Computed values

## alpha-Al2O3 (space group R-3c), Ga on Al's site next to interstitial H, net spin 1 μB at charge -2 and 0 μB at charge -3, in a metastable form at charge -2
HSE06 results
remark: it has rearranged away from the named sites; the pair isn't bound at some charges
charge-state transition level (2−/3−) referenced to the VBM: 7.19 eV
charge-state transition level (2−/3−) under the CBM: 0.92 eV

## SiH3CH3* → SiH2CH3* + H* on Si-terminated C54-TiSi2(111) with preadsorbed N(CH3)2 at 3.7 nm⁻², lateral cell area: 1.36 nm²
rev-vdW-DF2 results
remark: not checked against measurements
reaction energy at infinite separation of the adsorbed species: -0.17 eV

## α-AlF3(01-12) at its sixfold site, ligand transfer F* + SnCl4 → Cl* + SnFCl3, which hands Cl to a top Al atom (originally bonded to 6 F), 1.92 nm² cell
r2SCAN+rVV10 results
remark: not checked against measurements
binding energy of the reactant on the surface before reaction (negative if bound): -1.50 eV
ΔEr from isolated reactants to desorbed products: 0.68 eV
energy of reaction from the isolated reactants to the adsorbed products, without desorption: -1.37 eV
product desorption energy: 2.05 eV

## β-Ga2O3 (space group C2/m), titanium-on-gallium substitution (Ti(Ga)), charge 0, spin 1/2, on the Ga site with 6 O at a mean 2.00 Å, about Cs symmetry, nucleus: Ga with 4 O at 1.83 to 1.87 Å, 3.32 Å from the atom with the most spin
PBEsol on HSE06 geometries results
CQ(⁶⁹Ga): 15.9 MHz
atomic spin population (Voronoi partitioning): 0.003 electrons

## ZrSi2 (space group Cmcm), Os(i) diffusion, cell edges c, a, b in order of increasing length
RPBE on r2SCAN geometries results
remark: not checked against measurements
migration energy along [100]: 3.59 eV
in-plane (010) migration barrier, upper bound: 3.61 eV
upper bound on the barrier to 3D long-range migration, Em: 5.88 eV
highest saddle-point energy along the Os diffusion path relative to bulk Os: 3.38 eV

## Ir (space group Fm-3m), random substitution of iridium by silver, 5.8 defects per 100 lattice sites
PBEsol results
typical Ag–Ag NN distance: 3.45 angstrom
typical distance d(Ag–Ir) to the closest Ir atom: 2.73 angstrom
typical Ir–Ir NN distance: 2.68 angstrom

## zinc-blende InP, gallium-on-phosphorus substitution (Ga(P)), charge 0, spin 1, about C3v symmetry, nucleus: In with 4 P at 2.56 Å, 6.46 Å from the atom with the most spin, mean of 6 alike
DD-PBE0 on HSE06 geometries results
remark: the ground state is unsure; the isotropic part lacks core polarization
A_iso(¹¹⁵In): 19.8 MHz
b(¹¹⁵In) (A∥ = a + 2b): 3.81 MHz

## a-InGaZnO (In:Ga:Zn = 2:1:3), O atom (neighbours Ga at 1.84 Å (which has 4 O), Zn at 2.03 Å (4 O), In at 2.17 Å (6 O), In at 2.20 Å (6 O)), defect-free quenched configuration #3, spectral broadening 1 eV, measured ZnO peak used as the energy calibration standard
r2SCAN with a full core hole results
remark: such values missed their lab check; a learned potential made the glass
X-ray absorption onset E_onset at the O K edge (0.25 Mb criterion): 532.50 eV
centre of gravity of the oxygen K-edge X-ray absorption spectrum over 528–548 eV: 538.85 eV
position of the 1st of 4 absorption peaks at the O K edge: 534.2 eV
energy of the 2nd of 4 peaks in the O K-edge XANES: 537.6 eV
oxygen K-edge NEXAFS peak position (3rd peak out of 4): 540.2 eV
energy position of peak 4 of 4 in the O K-edge X-ray absorption near-edge structure: 544.8 eV

## Zr adatom on a free-standing InSe monolayer containing a single top-layer Se vacancy, at its adsorption site for approach from above
r2SCAN+rVV10 results
atoms-in-molecules (AIM) charge on Zr: 1.31 e
Hirshfeld moment on Zr: 0.00 μB
M_tot: 0.0 μB
shortest Zr-Se distance: 2.70 angstrom
shortest Zr-In distance: 2.84 angstrom

## Ag(001)/w-AlN(0001)/Ag(001) capacitor in short circuit, MFM stack with abrupt interfaces, single-domain FE of 8 cation layers, FCC silver strained to the FE lattice, first layer at the contact with P directed away from the metal
r2SCAN+rVV10 results
remark: not checked against measurements; the electrode is strained by up to 7.0%; an electrode reconstructed
out-of-plane component of the cation–anion relative polar displacement for cation layer 7: 0.56 angstrom
out-of-plane component of the cation–anion relative polar displacement for cation layer 8: 0.61 angstrom

## low quartz SiO2(10-10) with 7.6 vicinal silanols per square nanometre, etch step (*O)3SiF + HF(g) + NH3(g) → (*O)2SiF2 + *OH + NH3(g) (HF breaking the Si-O back bond, with NH3 as the proton's relay), 1.31 nm² slab model
r2SCAN+rVV10 results
remark: the reference surface relaxed to a lower form
new Si-F bond length in the product: 1.60 angstrom
new O-H bond length in the product: 0.97 angstrom

## Al(Me-amd)(CH3)2 adsorbate on the (0001) face of cobalt, Me-amd: N,N'-dimethylacetamidinate
optB88-vdW//rev-vdW-DF2 results
remark: the same calculation in rev-vdW-DF2 missed its lab check on binding energies
harmonic ΔG_ads at 200 °C, 10 Pa: -0.10 eV
harmonic ΔG_ads at 300 °C, 10 Pa: 0.23 eV